First-principles data

Sc6Sb5Te [C2/m], (010) surface, 6.2 Å film / DFT-HSE06 (remark: doubtful: it includes the strain energy of another functional's geometry) / γ_surf 1.26 J/m2
TaSi2C3 [I-4m2] / DFT-r2SCAN / density of states N(E) averaged over approximately E_F ± 0.2 eV 0.364 states/eV per atom
Ag2PtSr5 [P-1], substitutional Co on the Pt site (CoPt), 1 in 4 / DFT-r2SCAN / lattice constant a 7.550 Å / cell length b 8.408 Å / lattice constant c 9.901 Å / ⟨d_NN⟩ (dopant site, 6-fold coordination) 2.957 Å / relative variation of the volume per atom -0.798 %
ThLi2Rb2O4 [C2/m], substitutional Ta on the Th site (TaTh), 25% Ta / DFT-HSE06 (remark: doubtful) / theoretical widest gap in the density of states around E_F 4.161 eV / theoretical energy separation between the highest filled and lowest empty states 0.386 eV / total spin moment per cell 1 μ_B
PdY3 [Pnma] / DFT (LDA) (remark: doubtful: it includes the strain energy of another functional's geometry) / E_form -0.47 eV/atom
Pd [Fm-3m], substitutional W (WPd), 1 in 27 / HSEsol / density of states N(E) averaged over approximately E_F ± 0.4 eV 1.011 states/eV per atom
LaSrO4 (010) [Cm], 6.1 Å film / BLYP / work function Φ 3.69 eV
Ni4Pt8VTa3 [I222] / N12 / total magnetic moment per atom 0.02 μ_B/atom
CoLiRb2Cl6 (11-20) [P-3m1], 6.8 Å film / vdW-DF3-opt2 / ionization potential 5.96 eV
V2Hf2C3N [C2/m] / DFT-PBEsol / theoretical E_gap 0.00 eV
ordered CdSe0.75S0.25 [P-43m] / DFT (LDA) (remark: doubtful: it includes the strain energy of another functional's geometry) / mixing energy relative to CdS and CdSe in the F-43m structure 4.623 meV atom⁻¹
Al8Pt15Sn [Cm] / HISS / density of states N(E) averaged over approximately E_F ± 0.4 eV 0.207 states/eV per atom
SnAg2Se3 (010) [Cmc21], 11.0 Å film / DFT-r2SCAN / ionization potential 5.65 eV
KGeTe3 (001) [P-1], 6.5 Å film / DFT-PBEsol / γ_surf 0.22 J/m2
NiPd2Co [P-6m2], substitutional Fe on the Ni site (FeNi), 1 in 9 / DFT-r2SCAN / lattice constant a 2.677 Å / lattice constant c 8.476 Å / ⟨d_NN⟩ (dopant site, 12-fold coordination) 2.646 Å / relative variation of the volume per atom 0.043 %
AgPd3 (111) [Pm-3m], 9.0 Å film / r²SCAN+SOC / work function Φ 5.03 eV